Computed values

adsorbate-free Y₂O₃(111) in the bixbyite structure, F atom (in F5Mo; bonded to Mo, and to Y of the surface) of reacted MoF6 (split into F5Mo (on O and Y) and F (on Y)), surface coverage 0.52 nm⁻² / r2SCAN ΔSCF on r2SCAN+rVV10 geometries (remark: not checked against measurements; other products may be lower) / initial-state contribution to the fluorine 1s chemical shift from fluorine bonded to molybdenum in MoF₆ vapour: -1.70 eV
OH-terminated α-cristobalite SiO₂(101) with 4.9 single Si-OH groups per nm², band of the symmetric Mo-O stretch of OH bonded to Mo (mixed with the motion of the slab's own bonds; one mode per cell) at the reacting site after the step O-MoCl3(OH)* + H2O → O-MoCl2(OH)2* + HCl (earlier: MoCl5 binds at O-H and loses Cl as HCl, then H2O replaces the grafted group's Cl with OH, releasing HCl), A_cell = 1.6 nm² / rev-vdW-DF2 (remark: not checked against measurements; the product may have lower forms; less sure, as it couples to atoms that were held) / IR intensity per cell with the field normal to the surface: 0.8 km/mol
AlN in the NaCl (B1) structure containing 25% beryllium and 25% silicon on the metal sites, cell and ions relaxed to zero stress, single Al₂₄Be₁₂Si₁₂N₄₈ SQS cell / r2SCAN+rVV10 / N effective coordination number: 5.1 / average bond length lav of N: 1.917 Å
a-In–Ga–Zn–O with cation ratio In:Ga:Zn = 2:3:1, O atom (neighbours Ga at 1.80 Å (which has 4 O), Ga at 1.85 Å (4 O), In at 2.28 Å (5 O); 3.38 Å from the defect) at an O vacancy (charge +2; the missing O was bonded to 1 In and 2 Ga; nearest metals Ga at 2.4 Å, In at 2.5 Å, Ga at 3.4 Å, In at 3.4 Å and Ga at 3.4 Å) / LAK ΔSCF on r2SCAN geometries (remark: not checked against measurements; a learned potential made the glass; includes a lasting rearrangement of the glass; without the cell's charged background, about 0.2 eV higher per unit of positive charge) / O 1s core-level binding energy shift relative to the O average in the defect-free film: -0.14 eV
single tungsten adatom on Ru(0001) whose surface layer is a quarter Ti / r2SCAN+rVV10 (remark: the added element's arrangement is assumed) / distance to the closest Ru atom at the energetically most favorable site: 2.34 Å / Δz from the clean surface's topmost atom, at the most stable binding site: 1.60 Å / Bader charge in the ground-state adsorption site: 0.37 e / abs(μ_spin) on the adatom (Hirshfeld, lowest site): 0.00 Bohr magnetons
bare anatase TiO₂(001), etch step *TiBr3 + HBr(g) → *TiBr3-Br + H (on 1 O), where Br is shared with Ti (HBr splitting its H-Br bond; once the site has reacted with 3 HBr), A = 1.28 nm² per surface cell / RPBE//r2SCAN+rVV10 (remark: not checked against measurements; the surface is metastable, as it has a lower form) / adsorption energy before reaction (negative if bound): -0.08 eV
W in #229, isolated 1.12 nm thick (110) slab, 5 layers of atoms, upper face decorated with ordered nitrogen adatoms (7 nm⁻²), J ∥ [11̄1̄], T = 300 K / PBEsol on rescaled r2SCAN geometries (remark: not checked against measurements) / ballistic Landauer conductance per width: 12.4 G₀/nm / area-normalized ballistic conductance: 0.862 ×10¹⁵ S/m² / ballistic conductance per area normalized to the bulk value: 0.904 / CRTA conductivity divided by the bulk value at identical τ: 0.618 / ballistic conductance normalized to the clean-film value in the same crystallographic direction: 0.703
otherwise pristine AlN(101̄0) surface, reaction OH* → O* + H* (decomposition of an adsorbed fragment; the group's H moves to a surface N atom that is three or more bonds from its site, and its O atom bonds to a surface Al atom that is two bonds from its site) at two bonded surface atoms (Al-OH and N-H), lateral cell size 1.23 nm² / RPBE//r2SCAN+rVV10 (remark: not checked against measurements) / E_rxn: 0.15 eV
hafnium oxide (HfO₂) in #29, F_O-Va_O, charge 0, spin 1/2, on the O site with 3 Hf at a mean 2.10 Å and the O site with 4 Hf at a mean 2.18 Å, about C1 symmetry, nucleus: Hf with 6 O at 2.06 to 2.22 Å, 3.25 Å from the atom with the most spin / r2SCAN on HSE06 geometries (remark: hardly checked against measurements for such a metal; the electron may be partly the host's own; the orbital term is left out, and may be large; the isotropic part lacks core polarization) / isotropic hyperfine coupling constant of ¹⁷⁷Hf: -11.1 MHz / axial part (A∥ − A_iso)/2 of the ¹⁷⁷Hf hyperfine tensor: 5.26 MHz
BH₃* → BH₂* + H* on Rh(111) with 2.5 nm⁻² of preadsorbed N,N'-dimethylacetamidinate, 1.57 nm² cell, Me-amd: N,N'-dimethylacetamidinate / optB88-vdW//rev-vdW-DF2 (remark: not checked against measurements) / reaction energy E_rxn, non-interacting separate adsorbates: -0.13 eV
molybdenum silicide (MoSi₂) in #139, cleavage fracture on a (001) plane decorated with Si_Mo substitutional defects, C11b, Γ(Si) = 2.44 nm⁻² (1 per 4 2D primitive cells), charge-neutral, cut at a 1.33 Å plane spacing, Si outermost on both sides / PBEsol on rescaled r2SCAN geometries (remark: not checked against measurements) / change in relaxed ideal work of fracture per Si atom (energy at the new surface minus that in the bulk, negative if embrittling): -2.66 eV / relative change in relaxed work of separation with respect to the pure crystal: -19.8 % / energy per unit cross-sectional area to cleave into two relaxed surfaces: 4.23 J/m²
initially bare α-Al2O3(1-102), after replacing 0.8 O per nm² by S, reaction O(surface) + H2S(g) → S(surface) + H2O(g), 1.22 nm² cell / (RPA+rSE)@PBEsol//r2SCAN+rVV10 (remark: not checked against measurements) / avg. reaction energy, zero to current coverage: 0.75 eV